[QSGW with the vertex] ZnGa₂GeP₄ (I4̄): quasiparticle band gap from QSGW including vertex corrections = 1.88 eV, smallest direct gap in vertex-corrected quasiparticle self-consistent GW = 2.08 eV